{"formula": "W3I7", "sg": "C2/c", "xc": "r2SCAN meta-GGA", "ρ_calc [g/cm3]": 6.16, "E_compound − E_competing phases [meV per atom]": -9, "cohesive energy (E_coh) [eV/atom]": 3.52}